Calculated properties

Calculations on YPt3P (P4mm) (-2% biaxial strain in the (001) plane) with r2SCAN (remark: without LO-TO splitting) yield a highest-frequency Γ mode without LO–TO splitting of 448 cm-1. With PBEsol, we obtain for Zn2Pb3Se2Te3 (No. 160) (in the unit cell of Hg3Zn2Se2Te3) (remark: doubtful: this method may have relaxed the cell to another structure than the given one; without LO-TO splitting) a highest-frequency Γ mode without LO–TO splitting of 221 cm-1. Calculations on Al4AgMg (No. 12) (under biaxial strain of +2.4% in the (001) plane) with PET-OMat-S (machine-learned potential) (remark: without LO-TO splitting) yield a highest-frequency Γ mode without LO–TO splitting of 307 cm-1. Calculations on BaSrNb2O6 (Fm-3m) (at 7.5 GPa) with HSE06 (remark: without LO-TO splitting) yield a highest-frequency Γ mode without LO–TO splitting of 782 cm-1.